4H-carborundum, B_Si–C_Si center, lowest-energy configuration for each charge state by r²SCAN (remark: not checked against measurements) => transition level above valence band (+1/0) 0.00 eV, pressure coefficient of the transition level's height above the valence band (+1/0) -2 meV/GPa, pressure coefficient of the transition level's depth below the conduction band (+1/0) 5 meV/GPa